Simulation summary

formula & symmetry & case & theory & remark & ¹⁷O C$_{Q}$ [MHz] \\
\hline
monoclinic HfO2 & P21/c & S on O's site next to Sn on Hf's site, charge -1, spin 1/2, on the O site with 3 Hf at a mean 2.08 Å, about C1 symmetry, nucleus: O with 3 Hf at 2.07 to 2.12 Å, 5.01 Å from the atom with the most spin & PBEsol on HSE06 geometries & this charge is never the stable one; the sign means little, as η is near 1 & 0.93 \\